Within r²SCAN+rVV10, the reaction C-H* + RuO4 → C-(RuO4·H)* at a full inhibitor layer of octylphosphonic acid (bound by OctPO3H2 + OH* → PC8H18O3* + H2O; 0.7 per nm²) on methylated amorphous SiO2 (a model of SiOCH), with 2.8 Si-CH3 and 1.4 OH per nm² (1.45 nm² cell) (remark: an unconfirmed saddle; one patch of a glass that a learned potential made; the slab may have a lower form) is found to have a reacting H···O separation at the transition state of 1.14 Å, a reacting O···C separation at the transition state of 2.15 Å and a reacting C···H separation at the transition state of 1.47 Å.